Computed values

Within r²SCAN+rVV10, tetragonal CsAuI2Cl in I4/mmm, no. 139 is found to have an electrons per atom (filled shells, Cl 3p) of 5.5 and a band centre from the valence band top (filled shells, Cl 3p) of -2.59 eV.
Within r2SCAN meta-GGA, hexagonal Ca5Ir19P12 in P-62m, no. 189 is found to have a resistivity times mean free path along worst axis of 93.8 ×10⁻¹⁶ Ω m².
orthorhombic Th2Cd3Sn3 in Pmmm, no. 47 was studied in r2SCAN meta-GGA, where its computed band gap with spin-orbit coupling equals 0.00 eV.
Pm6BiO12 in R-3 was studied in HSE06 hybrid DFT (remark: 4f levels left out), where its computed band gap equals 0.00 eV.
Within r2SCAN meta-GGA, TiCo2Zn in Fm-3m is found to have a largest spin moment within a sphere of 1.15 μB.
Within r²SCAN shifted to the HSE06 gap, orthorhombic BaTa6O16 in Amm2, no. 38 is found to have a refractive index at long wavelengths of 2.15, an electronic permittivity of 4.61, a refractive index at 589 nm of 2.21, a birefringence at long wavelengths of 0.214, a birefringence at 589 nm of 0.251 and a Abbe number of 25.
monoclinic Cs2PuCl4F2 in C2/m, no. 12 was studied in r²SCAN+U, where its net magnetic moment equals 0.44 μB per atom.
orthorhombic CuF2 (cupric fluoride) in Cmmm, no. 65 was studied in r²SCAN shifted to the HSE06 gap, where its onset of direct absorption at 1 per μm equals 4.74 eV, its computed onset above band gap equals 0.20 eV, its onset of direct absorption at 10 per μm equals 4.86 eV, its direct absorption at 589 nm equals 0.00 per μm and its efficiency of an ideal solar cell 0.5 μm thick by direct absorption equals 0.0 %.